compound  space group  case  functional  result
YBiSb$_2$O$_8$  P2/c  -  r2SCAN meta-GGA  net spin moment 0.00 μ_B/atom
ThPdSn  F$\bar{4}$3m  temperature: 300  r2SCAN meta-GGA  r2SCAN Boltzmann-transport lattice thermal conductivity κ$_l$ along the best-conducting direction at 300 K 4.82 W/(m·K); isotopically pure average lattice thermal conductivity at 300 K (r2SCAN, BTE) 4.99 W/(m·K); Γ$_{4ph}$/Γ$_{total}$ of heat-carrying phonons at 300 K (r2SCAN, BTE) 9.0 %; phonon mean free path at 50% cumulative lattice thermal conductivity at 300 K (BTE, r2SCAN) 26.3 nm; r2SCAN-BTE κ$_l$ ∥ a at 300 K 4.82 W/(m·K); phonon thermal conductivity along b at 300 K from r²SCAN Boltzmann transport calculations 4.82 W/(m·K)